First-principles data

formula, system, functional, remark, quadrupole coupling C_Q of ⁶⁷Zn [MHz]
a-InGaZnO4 model prepared by cooling at 3 K/ps, "Zn atom (bonded to 4 O; to 5 O without the defect; 2.54 Å from the defect) at interstitial H (charge -1; as a hydroxyl; nearest metals Ga at 2.3 Å, Zn at 2.5 Å, Zn at 2.6 Å, In at 3.0 Å and Zn at 3.1 Å)", LAK on r2SCAN geometries, "such values missed their lab check; a learned potential made the glass; it may ionize in a larger cell; metals trap two of the electrons, and in HSE06 such forms are almost never as stable as charge +1", -35.5